monoclinic hafnium dioxide, F–vacancy defect pair (FO–VO), on the O site with 3 Hf neighbours at a mean 2.08 Å and the O site with 3 Hf neighbours at a mean 2.08 Å, net spin 1 μB at charge +2 and 0 μB at charge +1, in a metastable form at charge +1 | HISS (remark: the pair isn't bound at some charges; the host also self-traps holes; such values missed their lab check) | emission width at 0 K (hole capture at charge +1) 0.50 eV
4H-carborundum, Pd on the Si site (PdSi), on the hexagonal site of Si, net spin 2 μB at charge 0 and 3 μB at charge -1 | r2SCAN (remark: such values missed their lab check) | emission width at 0 K (electron capture at charge 0) 0.35 eV | emission width at 0 K (hole capture at charge -1) 0.32 eV
diamond cubic Si in Fd-3m, Se on Si's site next to interstitial O, net spin 1 μB at charge +1 and 0 μB at charge 0 | r2SCAN (remark: such values missed their lab check) | emission width at 0 K (electron capture at charge +1) 0.05 eV | emission width at 0 K (hole capture at charge 0) 0.05 eV
β-trisilicon tetranitride, P–H defect pair (P_{Si}–H_{i}), net spin 0 μB at charge +2 and 1 μB at charge +1, in a metastable form at charge +1 | DD-r2SCAN (remark: one charge is never the lowest (negative U); the pair isn't bound at some charges; such values missed their lab check) | emission width at 0 K (electron capture at charge +2) 0.45 eV | emission width at 0 K (hole capture at charge +1) 0.85 eV